DFT results

TASK run on AsOF in Cc, +1% biaxial strain in the (100) plane finished: calculated Eg (direct) = 5.639 eV
r²SCAN run on CuPd3Pt2 in P4/mmm, tetragonal, +1.6% [100] uniaxial strain, lateral dimensions fixed finished: average nearest-neighbor distance = 2.693 Å, smallest first-neighbour distance of copper = 2.620 Å, d_max from Cu to its first coordination shell = 2.810 Å
MACE-MPA-0 (machine-learned potential) run on ordered Hf0.75Zr0.25Cu in P4/mmm, tetragonal finished: shear modulus (VRH average) = 41.60 GPa, modulus of elasticity (Hill average) = 111.4 GPa, single-crystal elastic constant C11 = 145.2 GPa, single-crystal elastic constant C12 = 102.0 GPa, single-crystal elastic constant C13 = 100.4 GPa, single-crystal elastic constant C33 = 144.5 GPa
EAM (force field) run on Ni6Co3Fe5 in Cm, monoclinic finished: bulk modulus B0 = 147 GPa